Simulation summary

Q: What does r²SCAN with semicore states give for a Ga atom (bonded to 4 O at 1.84 to 1.86 Å) (the higher in coupling of 2 such) in amorphous Ga2O3 (no defects, quench #7) (remark: such values missed their lab check; a learned potential made the glass)?
A: The ⁷¹Ga quadrupolar coupling constant C_Q is 12.2 MHz.

Task: estimate the r2SCAN meta-GGA result for a Ga atom (with a share of the trapped electrons; neighbours O at 1.84, 1.84 and 1.87 Å; nearest metal Ga at 2.40 Å; 1.68 Å from the defect) at an O vacancy (charge 0; the missing O was bonded to 2 Ga and 1 Zn; nearest metals Ga at 1.6 Å, Ga at 1.7 Å, Zn at 2.6 Å, Ga at 3.0 Å and Ga at 3.3 Å) in amorphous Ga-Zn oxide (Ga:Zn = 5:1) (remark: such values missed their lab check; a learned potential made the glass).
Answer: ⁷¹Ga quadrupolar coupling constant C_Q -12.2 MHz and asymmetry η_Q of the quadrupole coupling tensor 0.40

Q: What does LAK on r²SCAN geometries give for a Ga atom (bonded to 4 O at 1.84 to 1.86 Å) in In-Ga-Zn oxide (amorphous, 3:2:1 metal atomic ratio) (no defects, quench #4) (remark: such values missed their lab check; a learned potential made the glass)?
A: The ⁷¹Ga quadrupolar coupling constant C_Q is -10.6 MHz.

Task: estimate the HSE06 on r²SCAN geometries result for a Ga atom (bonded to 4 O; 3.74 Å from the defect) at an O vacancy with one H 4.1 Å away (charge -1; as H on metal; the missing O was bonded to 2 Ga and 1 Zn; the metals nearest to the vacant site are Zn at 1.3 Å, Ga at 1.4 Å, Ga at 2.5 Å, Ga at 3.3 Å and Ga at 3.7 Å) in amorphous Ga-Zn oxide (Ga:Zn = 2:1) (remark: such values missed their lab check; a learned potential made the glass; metals trap two of the electrons; includes a lasting rearrangement of the glass).
Answer: ⁷¹Ga quadrupolar coupling constant C_Q 16.7 MHz

Q: What does LAK on r²SCAN geometries give for a Ga atom (bonded to 4 O; 3.39 Å from the defect) at an O vacancy holding one H (charge -1; as H on metal; the missing O was bonded to 1 In and 2 Ga; nearest metals In at 1.8 Å, Ga at 2.0 Å, Ga at 2.2 Å, Ga at 3.3 Å and Ga at 3.5 Å) in amorphous In-Ga-O with In:Ga = 1:5 (remark: such values missed their lab check; a learned potential made the glass; metals trap two of the electrons, and in HSE06 such forms are almost never as stable as charge +1)?
A: The ⁷¹Ga quadrupolar coupling constant C_Q is 22.3 MHz.

Task: estimate the HSE06 on r²SCAN geometries result for a Ga atom (with a share of the trapped electrons; neighbours O at 1.87, 1.90 and 1.94 Å; nearest metal Ga at 2.44 Å; 1.76 Å from the defect) at an O vacancy (charge 0; the missing O was bonded to 1 In and 2 Ga; nearest metals Ga at 1.7 Å, Ga at 1.8 Å, In at 2.6 Å, In at 3.2 Å and Zn at 3.5 Å) in In-Ga-Zn oxide (amorphous, 2:3:1 metal atomic ratio) (remark: such values missed their lab check; a learned potential made the glass).
Answer: ⁷¹Ga quadrupolar coupling constant C_Q -24.5 MHz and asymmetry η_Q of the quadrupole coupling tensor 0.77

Q: What does HSE06 on r²SCAN geometries give for a Ga atom (with a share of the trapped electrons; neighbours O at 1.83, 1.98 and 2.03 Å; nearest metal In at 2.71 Å; 1.55 Å from the defect) at an O vacancy (charge 0; the missing O was bonded to 1 In and 2 Ga; nearest metals In at 1.2 Å, Ga at 1.6 Å, Ga at 3.2 Å, Ga at 3.3 Å and Ga at 3.4 Å) in In-Ga-Zn oxide (amorphous, 1:4:1 metal atomic ratio) (remark: such values missed their lab check; a learned potential made the glass; includes a lasting rearrangement of the glass)?
A: The ⁷¹Ga quadrupolar coupling constant C_Q is -29.3 MHz and the asymmetry η_Q of the quadrupole coupling tensor is 0.65.

Q: What does r²SCAN with semicore states give for a Ga atom (bonded to 4 O at 1.82 to 1.88 Å) in amorphous In-Ga-O with In:Ga = 1:2 (no defects, quench #3) (remark: such values missed their lab check; a learned potential made the glass)?
A: The ⁷¹Ga quadrupolar coupling constant C_Q is -20.6 MHz.